DFT results

Mg_5 on H-terminated Si(100)-(2×1), one H per dimer atom, most stable three-dimensional or standing geometry; r2SCAN+rVV10; min. d(Mg–Mg), intracluster 2.95 Å; shortest adsorbate–H(surface) distance 2.26 Å; cluster charge by Bader (QTAIM) partitioning 2.84 e; Hirshfeld net spin population N↑ − N↓ of the cluster 0.0 μB; metal–support adhesion energy of the whole cluster, with the free cluster held in its adsorbed shape (positive if bound) 1.93 eV